We ran r2SCAN+D3(BJ)-ATM on potassium copper antimonide (K$_{5}$CuSb$_{2}$) (R$\bar{3}$m, rhombohedral) and found that its frequency of the lowest Γ-point optical mode (negative values denote imaginary frequencies) is 38.94 cm⁻¹, its mean high-frequency relative permittivity is 5.734 and its orientationally averaged refractive index in the long-wavelength limit is 2.394. We ran DFT-PBEsol on cesium lithium tantalum oxide (CsLiTa$_{2}$O$_{6}$) (Pmm2, orthorhombic) and found that its frequency of the lowest Γ-point optical mode (negative values denote imaginary frequencies) is 65.06 cm⁻¹. We ran PET-OMAD-S (machine-learned potential) on WO3 (Pm-3m) (-3% biaxial strain in the (110) plane) and found that its frequency of the lowest Γ-point optical mode (negative values denote imaginary frequencies) is -242.3 cm⁻¹. We ran GFN1-xTB (tight binding) on CaF2-type CoSi$_{2}$ (+0.8% biaxial strain in the (001) plane) and found that its frequency of the lowest Γ-point optical mode (negative values denote imaginary frequencies) is 294.6 cm⁻¹.